DFT results

A surface Ti atom (bonded to 5 N, and to Si of the adsorbate; level with the adsorbate-free surface's top heavy atom) beside reacted SiMe2Cl2 (split into C2H6ClSi (on Ti) and Cl (on Ti)) on bare TiN(100) (coverage 0.86 per nm²) was studied in r2SCAN ΔSCF on r2SCAN+rVV10 geometries (remark: its lab check passed, but had no case like this; other products may be lower), where its Ti 2p3/2 binding energy shift relative to the substrate peak equals 0.06 eV, its initial-state component of the Ti 2p3/2 binding energy shift with respect to the substrate line equals -0.02 eV and its core-hole screening contribution to the Ti 2p3/2 BE shift relative to the substrate signal equals 0.08 eV.